First-principles data

compound	system	theory	result
alpha-Ge	substitutional In atom, at the measured lattice, charge -1	DFT (r2SCAN)	mean QTAIM charge q(Ge) of 4 atoms 2.6 Å from the centre of the defect -0.12 e; mean QTAIM charge q(Ge) of 11 atoms 4.0 Å from the centre of the defect 0.00 e
rutile GeO2	N-N pair (N_O–N_O), charge +2, atom: Ge with 4 O at 1.72 to 1.97 Å and 1 N at 1.82 Å, 1.8 Å from the defect	DFT (r2SCAN)	ground-state q_Bader(Ge) 2.47 e; change in Ge Bader charge relative to the perfect crystal -0.11 e